Crystal	Symmetry	System	Functional	Result
MgCaSe2	R3m, #160	-	r²SCAN	calculated band gap 3.10 eV
In4GaAsSb4	Imm2	at 3 GPa	r²SCAN	lattice constant a 4.434 Å; lattice constant b 4.432 Å; lattice constant c 31.33 Å; density 5.886 g/cm³; mean distance to the nearest neighbour 2.689 Å; shortest distance from In to its first shell of neighbours 2.639 Å
HfZrGe2O8	I-4, #82	-	optB88-vdW	energy of formation -2.81 eV/atom
Mo4Al	I4/m	-	GGA-PBEsol	lowest optical phonon at the zone centre (negative if imaginary) 183.4 cm⁻¹; resistivity from phonons at 300 K (in the basal plane) 29.12 μΩ cm; resistivity from phonons at 300 K (along c) 20.98 μΩ cm; electron-phonon coupling constant λ 0.415; electrons' mean free path at 300 K 6.233 nm